DFT results

* bimolecular oxidative-addition reaction between RuH2(PF3)3(g) and Si2H6(g) producing RuH2(SiH3)2(PF3)3(g): transition-state theory with Eckart tunneling on ωB97M-V//ωB97X-D3(BJ) (remark: this method missed its lab check on rates; overstated, as the saddle lies below the reactants; may be far slower at low pressure) log10 P_rxn (per collision, T = 100 °C, high-pressure limit) -3.3, log10 P_rxn (per collision, T = 200 °C, high-pressure limit) -3.9, log10 P_rxn (per collision, T = 300 °C, high-pressure limit) -4.3, log10 P_rxn (per collision, T = 400 °C, high-pressure limit) -4.5
* ligand redistribution TiH(CH3)Cl2(g) + SiH4(g) → TiH2(CH3)Cl(g) + SiH3Cl(g): transition-state theory with Eckart tunneling on ωB97M-V//ωB97X-D3(BJ) (remark: not checked against measurements) log10 P_rxn (per collision, T = 100 °C, high-pressure limit) -18.7, log10 P_rxn (per collision, T = 200 °C, high-pressure limit) -15.6, log10 P_rxn (per collision, T = 300 °C, high-pressure limit) -13.6, log10 P_rxn (per collision, T = 400 °C, high-pressure limit) -12.2
* gas-phase ligand exchange Sb(N(CH3)2)3 + Zn(C2H5)2 → Sb(N(CH3)2)2(C2H5) + Zn(N(CH3)2)(C2H5): transition-state theory with Eckart tunneling on ωB97M-V//ωB97X-D3(BJ) (remark: not checked against measurements) log10 P_rxn (per collision, T = 100 °C, high-pressure limit) -14.1, log10 P_rxn (per collision, T = 200 °C, high-pressure limit) -12.8, log10 P_rxn (per collision, T = 300 °C, high-pressure limit) -11.8, log10 P_rxn (per collision, T = 400 °C, high-pressure limit) -11.1
* gas-phase ligand exchange Ru(EtCp)(dmpd) + AlCl3 → Ru(dmpd)Cl + Al(EtCp)Cl2, dmpd: 2,4-dimethylpentadienyl: transition-state theory with Eckart tunneling on ωB97M-V//ωB97X-D3(BJ) (remark: not checked against measurements; in ωB97M-V at 300 °C it's limited by the products' separation, so only an upper bound; a lower saddle may exist; the pair may be trapped as a complex) log10 P_rxn (per collision, T = 100 °C, high-pressure limit) -26.5, log10 P_rxn (per collision, T = 200 °C, high-pressure limit) -20.5, log10 P_rxn (per collision, T = 300 °C, high-pressure limit) -16.7, log10 P_rxn (per collision, T = 400 °C, high-pressure limit) -14.0
* bimolecular oxidative-addition reaction between RhCl(CO)2(g) and HBr(g) producing RhHBrCl(CO)2(g): transition-state theory with Eckart tunneling on ωB97M-V//ωB97X-D3(BJ) (remark: this method missed its lab check on rates; overstated, as the saddle lies below the reactants; may be far slower at low pressure) log10 P_rxn (per collision, T = 100 °C, high-pressure limit) -0.4, log10 P_rxn (per collision, T = 200 °C, high-pressure limit) -1.0, log10 P_rxn (per collision, T = 300 °C, high-pressure limit) -1.5, log10 P_rxn (per collision, T = 400 °C, high-pressure limit) -1.8
* protonolysis reaction BCl3(g) + HBr(g) → BBrCl2(g) + HCl(g): transition-state theory with Eckart tunneling on ωB97M-V//ωB97X-D3(BJ) (remark: this method missed its lab check on rates) log10 P_rxn (per collision, T = 100 °C, high-pressure limit) -17.2, log10 P_rxn (per collision, T = 200 °C, high-pressure limit) -14.3, log10 P_rxn (per collision, T = 300 °C, high-pressure limit) -12.4, log10 P_rxn (per collision, T = 400 °C, high-pressure limit) -11.0
* gas-phase ligand exchange Sc(MeCp)3 + AlCl3 → Sc(MeCp)2Cl + Al(MeCp)Cl2: transition-state theory with Eckart tunneling on ωB97M-V//ωB97X-D3(BJ) (remark: not checked against measurements; in ωB97M-V at 300 °C it's limited by collisions, so only an upper bound; overstated, as the saddle lies below the reactants) log10 P_rxn (per collision, T = 100 °C, high-pressure limit) 0.0, log10 P_rxn (per collision, T = 200 °C, high-pressure limit) 0.0, log10 P_rxn (per collision, T = 300 °C, high-pressure limit) 0.0, log10 P_rxn (per collision, T = 400 °C, high-pressure limit) -0.4
* the gas-phase protolysis W(NH2)2F4 + NH3 → W(NH2)3F3 + HF: transition-state theory with Eckart tunneling on ωB97M-V//ωB97X-D3(BJ) (remark: this method missed its lab check on rates) log10 P_rxn (per collision, T = 100 °C, high-pressure limit) -15.7, log10 P_rxn (per collision, T = 200 °C, high-pressure limit) -13.5, log10 P_rxn (per collision, T = 300 °C, high-pressure limit) -12.1, log10 P_rxn (per collision, T = 400 °C, high-pressure limit) -11.1
* protonolysis reaction Zr(OH)3Cl(g) + H2O(g) → Zr(OH)4(g) + HCl(g): transition-state theory with Eckart tunneling on ωB97M-V//ωB97X-D3(BJ) (remark: this method missed its lab check on rates) log10 P_rxn (per collision, T = 100 °C, high-pressure limit) -7.4, log10 P_rxn (per collision, T = 200 °C, high-pressure limit) -6.7, log10 P_rxn (per collision, T = 300 °C, high-pressure limit) -6.2, log10 P_rxn (per collision, T = 400 °C, high-pressure limit) -5.9
* protonolysis reaction B(CH3)3(g) + HBr(g) → BBr(CH3)2(g) + CH4(g): transition-state theory with Eckart tunneling on ωB97M-V//ωB97X-D3(BJ) (remark: this method missed its lab check on rates) log10 P_rxn (per collision, T = 100 °C, high-pressure limit) -14.6, log10 P_rxn (per collision, T = 200 °C, high-pressure limit) -12.4, log10 P_rxn (per collision, T = 300 °C, high-pressure limit) -10.9, log10 P_rxn (per collision, T = 400 °C, high-pressure limit) -9.8
* bimolecular oxidative-addition reaction between Rh(CH2CHCH2)(CO)2(g) and PH3(g) producing RhH(CH2CHCH2)(PH2)(CO)2(g): transition-state theory with Eckart tunneling on ωB97M-V//ωB97X-D3(BJ) (remark: this method missed its lab check on rates; part of the path wasn't followed, so the barrier may be higher; may be far slower at low pressure) log10 P_rxn (per collision, T = 100 °C, high-pressure limit) -10.4, log10 P_rxn (per collision, T = 200 °C, high-pressure limit) -9.1, log10 P_rxn (per collision, T = 300 °C, high-pressure limit) -8.3, log10 P_rxn (per collision, T = 400 °C, high-pressure limit) -7.7
* protonolysis reaction Ir(CH3O)F5(g) + CH3OH(g) → Ir(CH3O)2F4(g) + HF(g): transition-state theory with Eckart tunneling on ωB97M-V//ωB97X-D3(BJ) (remark: this method missed its lab check on rates; one step's saddle wasn't found in DFT; strong spin-orbit coupling is left out) log10 P_rxn (per collision, T = 100 °C, high-pressure limit) -11.8, log10 P_rxn (per collision, T = 200 °C, high-pressure limit) -10.2, log10 P_rxn (per collision, T = 300 °C, high-pressure limit) -9.1, log10 P_rxn (per collision, T = 400 °C, high-pressure limit) -8.3
* protonolysis reaction Rh(NH2)F5(g) + NH3(g) → Rh(NH2)2F4(g) + HF(g): transition-state theory with Eckart tunneling on ωB97M-V//ωB97X-D3(BJ) (remark: this method missed its lab check on rates; spin-contaminated; needs a change of spin, so may be far slower; another path, which needs no crossing of spins, may set the rate; overstated, as the saddle lies below the reactants) log10(k/k_coll) at 100 °C, quartet path, high-pressure limit -0.1, log10(k/k_coll) at 200 °C, quartet path, high-pressure limit -0.3, log10(k/k_coll) at 300 °C, quartet path, high-pressure limit -0.7, log10(k/k_coll) at 400 °C, quartet path, high-pressure limit -0.9
* the gas-phase protolysis Ir(CH2CHCHCH2)Cp + N2H4 → Ir(CH2CHCHCH2)(NH2NH) + CpH: transition-state theory with Eckart tunneling on ωB97M-V//ωB97X-D3(BJ) (remark: this method missed its lab check on rates) log10 P_rxn (per collision, T = 100 °C, high-pressure limit) -26.7, log10 P_rxn (per collision, T = 200 °C, high-pressure limit) -22.3, log10 P_rxn (per collision, T = 300 °C, high-pressure limit) -19.3, log10 P_rxn (per collision, T = 400 °C, high-pressure limit) -17.3
* gas-phase protolysis TiCpCl3 + HBr → TiCpBrCl2 + HCl: transition-state theory with Eckart tunneling on ωB97M-V//ωB97X-D3(BJ) (remark: this method missed its lab check on rates) log10 P_rxn (per collision, T = 100 °C, high-pressure limit) -13.6, log10 P_rxn (per collision, T = 200 °C, high-pressure limit) -11.8, log10 P_rxn (per collision, T = 300 °C, high-pressure limit) -10.6, log10 P_rxn (per collision, T = 400 °C, high-pressure limit) -9.7
* gas-phase protolysis MoHCp2I + HI → MoCp2I2 + H2: transition-state theory with Eckart tunneling on ωB97M-V//ωB97X-D3(BJ) (remark: this method missed its lab check on rates) log10 P_rxn (per collision, T = 100 °C, high-pressure limit) -17.8, log10 P_rxn (per collision, T = 200 °C, high-pressure limit) -14.8, log10 P_rxn (per collision, T = 300 °C, high-pressure limit) -12.8, log10 P_rxn (per collision, T = 400 °C, high-pressure limit) -11.4
* protonolysis reaction W(CH3)4(NH2)2(g) + NH3(g) → W(CH3)3(NH2)3(g) + CH4(g): transition-state theory with Eckart tunneling on ωB97M-V//ωB97X-D3(BJ) (remark: this method missed its lab check on rates) log10 P_rxn (per collision, T = 100 °C, high-pressure limit) -13.8, log10 P_rxn (per collision, T = 200 °C, high-pressure limit) -12.2, log10 P_rxn (per collision, T = 300 °C, high-pressure limit) -11.0, log10 P_rxn (per collision, T = 400 °C, high-pressure limit) -10.1
* gas-phase oxygen atom transfer reaction Ir(CH2CHCH2)(CO)2 + N2O → IrO(CH2CHCH2)(CO)2 + N2: transition-state theory with Eckart tunneling on ωB97M-V//ωB97X-D3(BJ) (remark: this method missed its lab check on rates; a far lower saddle may exist) log10 P_rxn (per collision, T = 100 °C, high-pressure limit) -28.8, log10 P_rxn (per collision, T = 200 °C, high-pressure limit) -23.5, log10 P_rxn (per collision, T = 300 °C, high-pressure limit) -20.0, log10 P_rxn (per collision, T = 400 °C, high-pressure limit) -17.5
* ligand redistribution TiH2F2(g) + SiH4(g) → TiH3F(g) + SiH3F(g): transition-state theory with Eckart tunneling on ωB97M-V//ωB97X-D3(BJ) (remark: not checked against measurements) log10 P_rxn (per collision, T = 100 °C, high-pressure limit) -15.7, log10 P_rxn (per collision, T = 200 °C, high-pressure limit) -13.1, log10 P_rxn (per collision, T = 300 °C, high-pressure limit) -11.4, log10 P_rxn (per collision, T = 400 °C, high-pressure limit) -10.2
* gas-phase ligand exchange Ru(acac)2(CO)2 + AlH3 → RuH(acac)(CO)2 + AlH2(acac), acac: acetylacetonate: transition-state theory with Eckart tunneling on ωB97M-V//ωB97X-D3(BJ) (ωB97X-V for some structures) (remark: not checked against measurements; one step's saddle wasn't found in DFT; overstated, as the saddle lies below the reactants) log10 P_rxn (per collision, T = 100 °C, high-pressure limit) 0.0, log10 P_rxn (per collision, T = 200 °C, high-pressure limit) -0.2, log10 P_rxn (per collision, T = 300 °C, high-pressure limit) -0.6, log10 P_rxn (per collision, T = 400 °C, high-pressure limit) -1.1
* gas-phase abstraction from HfF4 by GeH3 to form HfF3 and GeH3F: transition-state theory with Eckart tunneling on ωB97M-V//ωB97X-D3(BJ) (remark: not checked against measurements; strong spin-orbit coupling is left out) log10 P_rxn (per collision, T = 100 °C, high-pressure limit) -17.8, log10 P_rxn (per collision, T = 200 °C, high-pressure limit) -14.2, log10 P_rxn (per collision, T = 300 °C, high-pressure limit) -12.2, log10 P_rxn (per collision, T = 400 °C, high-pressure limit) -10.9
* the gas-phase protolysis Ta(CH3)(NH2)2Cl2 + NH3 → Ta(NH2)3Cl2 + CH4: transition-state theory with Eckart tunneling on ωB97M-V//ωB97X-D3(BJ) (remark: this method missed its lab check on rates) log10 P_rxn (per collision, T = 100 °C, high-pressure limit) -11.3, log10 P_rxn (per collision, T = 200 °C, high-pressure limit) -10.2, log10 P_rxn (per collision, T = 300 °C, high-pressure limit) -9.4, log10 P_rxn (per collision, T = 400 °C, high-pressure limit) -8.8
* gas-phase abstraction Cu(Me-amd) + OH → Cu(CH3NC(CH2)NCH3) + H2O, Me-amd: N,N'-dimethylacetamidinate: transition-state theory with Eckart tunneling on ωB97M-V//ωB97X-D3(BJ) (remark: not checked against measurements; in ωB97M-V at 300 °C it's limited by collisions, so only an upper bound; overstated, as the saddle lies below the reactants; the pair may be trapped as a complex) log10 P_rxn (per collision, T = 100 °C, high-pressure limit) 0.0, log10 P_rxn (per collision, T = 200 °C, high-pressure limit) 0.0, log10 P_rxn (per collision, T = 300 °C, high-pressure limit) -0.2, log10 P_rxn (per collision, T = 400 °C, high-pressure limit) -0.6
* protonolysis reaction MoCl4(g) + CH3CH2OH(g) → Mo(CH3CH2O)Cl3(g) + HCl(g): transition-state theory with Eckart tunneling on ωB97M-V//ωB97X-D3(BJ) (remark: this method missed its lab check on rates; overstated, as the saddle lies below the reactants) log10 P_rxn (per collision, T = 100 °C, high-pressure limit) -4.0, log10 P_rxn (per collision, T = 200 °C, high-pressure limit) -4.2, log10 P_rxn (per collision, T = 300 °C, high-pressure limit) -4.3, log10 P_rxn (per collision, T = 400 °C, high-pressure limit) -4.4
* gas-phase ligand exchange MoO2(acac)2 + SiH(CH3)3 → MoH(O)2(acac) + Si(CH3)3(OC(CH3)(CHC(CH3)(O))), acac: acetylacetonate: transition-state theory with Eckart tunneling on ωB97M-V//ωB97X-D3(BJ) (remark: not checked against measurements; part of the path wasn't followed, so the barrier may be higher) log10 P_rxn (per collision, T = 100 °C, high-pressure limit) -24.6, log10 P_rxn (per collision, T = 200 °C, high-pressure limit) -20.8, log10 P_rxn (per collision, T = 300 °C, high-pressure limit) -18.3, log10 P_rxn (per collision, T = 400 °C, high-pressure limit) -16.5
* protonolysis reaction SiH2Cl2(g) + PH3(g) → PH2SiHCl2(g) + H2(g): transition-state theory with Eckart tunneling on ωB97M-V//ωB97X-D3(BJ) (remark: this method missed its lab check on rates) log10 P_rxn (per collision, T = 100 °C, high-pressure limit) -36.2, log10 P_rxn (per collision, T = 200 °C, high-pressure limit) -29.7, log10 P_rxn (per collision, T = 300 °C, high-pressure limit) -25.3, log10 P_rxn (per collision, T = 400 °C, high-pressure limit) -22.1
* ligand exchange V(N(CH3)2)4 + SiH2Cl2 → V(N(CH3)2)3Cl + SiH2ClN(CH3)2 in the gas phase: transition-state theory with Eckart tunneling on ωB97M-V//ωB97X-D3(BJ) (remark: not checked against measurements; part of the path wasn't followed, so the barrier may be higher) log10 P_rxn (per collision, T = 100 °C, high-pressure limit) -10.2, log10 P_rxn (per collision, T = 200 °C, high-pressure limit) -9.5, log10 P_rxn (per collision, T = 300 °C, high-pressure limit) -9.0, log10 P_rxn (per collision, T = 400 °C, high-pressure limit) -8.6
* the gas-phase protolysis Pt(CH3)I(CO)2 + HI → PtI2(CO)2 + CH4: transition-state theory with Eckart tunneling on ωB97M-V//ωB97X-D3(BJ) (remark: this method missed its lab check on rates) log10 P_rxn (per collision, T = 100 °C, high-pressure limit) -17.1, log10 P_rxn (per collision, T = 200 °C, high-pressure limit) -14.4, log10 P_rxn (per collision, T = 300 °C, high-pressure limit) -12.6, log10 P_rxn (per collision, T = 400 °C, high-pressure limit) -11.4
* bimolecular oxidative-addition reaction between IrH(CO)3(g) and SiH2Cl2(g) producing IrH(SiH2Cl)Cl(CO)3(g): transition-state theory with Eckart tunneling on ωB97M-V//ωB97X-D3(BJ) (remark: this method missed its lab check on rates; may be far slower at low pressure) log10 P_rxn (per collision, T = 100 °C, high-pressure limit) -13.5, log10 P_rxn (per collision, T = 200 °C, high-pressure limit) -12.0, log10 P_rxn (per collision, T = 300 °C, high-pressure limit) -11.0, log10 P_rxn (per collision, T = 400 °C, high-pressure limit) -10.3
* protonolysis reaction Ti(CH3O)3Cl(g) + CH3OH(g) → Ti(CH3O)4(g) + HCl(g): transition-state theory with Eckart tunneling on ωB97M-V//ωB97X-D3(BJ) (remark: this method missed its lab check on rates) log10 P_rxn (per collision, T = 100 °C, high-pressure limit) -6.6, log10 P_rxn (per collision, T = 200 °C, high-pressure limit) -6.3, log10 P_rxn (per collision, T = 300 °C, high-pressure limit) -6.1, log10 P_rxn (per collision, T = 400 °C, high-pressure limit) -5.9
* the gas-phase abstraction Ru(EtCp)2 + F → Ru(cyclo[C(CHCH3)CHCHCHCH])(EtCp) + HF: transition-state theory with Eckart tunneling on ωB97M-V//ωB97X-D3(BJ) (remark: not checked against measurements; in ωB97M-V at 300 °C it's limited by collisions, so only an upper bound; overstated, as the saddle lies below the reactants; another path may be far faster) log10 P_rxn (per collision, T = 100 °C, high-pressure limit) 0.0, log10 P_rxn (per collision, T = 200 °C, high-pressure limit) 0.0, log10 P_rxn (per collision, T = 300 °C, high-pressure limit) 0.0, log10 P_rxn (per collision, T = 400 °C, high-pressure limit) 0.0
* gas-phase ligand exchange Pt(acac)2 + AlI3 → Pt(acac)I + Al(acac)I2, acac: acetylacetonate: transition-state theory with Eckart tunneling on ωB97M-V//ωB97X-D3(BJ) (remark: not checked against measurements; a far lower saddle may exist; overstated, as the saddle lies below the reactants; the pair may be trapped as a complex; another path may be far faster) log10 P_rxn (per collision, T = 100 °C, high-pressure limit) -5.4, log10 P_rxn (per collision, T = 200 °C, high-pressure limit) -5.7, log10 P_rxn (per collision, T = 300 °C, high-pressure limit) -5.8, log10 P_rxn (per collision, T = 400 °C, high-pressure limit) -5.9